We ran optB88-vdW on rev-vdW-DF2 geometries on an ordered monolayer of the phosphonic acid C6H6F9O3P (R-PO(OH)2 → RPO3H* + ½ H2, R = 1H,1H,2H,2H-perfluorohexyl) on adsorbate-free W(110) surface (remark: not checked against measurements; a small difference, which magnifies errors) and found that its ΔE per added molecule (2.36 → 2.83 molecules/nm², ΔE < 0 favorable) is -3.5 eV and its ΔE per added molecule (2.83 → 3.54 molecules/nm², ΔE < 0 favorable) is -3.7 eV.